Simulation summary

Formula, Space group, Method, Formation energy [eV/atom]
Ti2Si, "Fd-3m, no. 227", PET-OMAD-S (machine-learned potential), -0.1